First-principles data

Formula	System	Theory	Remark	log10 of the equilibrium fractional coverage of the molecular (non-dissociated) precursor state at 250 °C, ignoring its reactions
amorphous HfO2 with 6.7×10¹⁴ OH/cm²	tetrakis(dimethylamido)hafnium adsorbed on a full inhibitor layer of p-toluidine (bound by toluidine + OH* → C7H8N* + H2O; 4.2 per nm²), less one molecule per cell,, in-plane cell area 1.19 nm², pressure of the gas 10 Pa	transition-state theory on HSE06-D3(BJ)//r²SCAN+rVV10	not checked against measurements; one patch of a glass that a learned potential made; with estimated vibrations	-7.3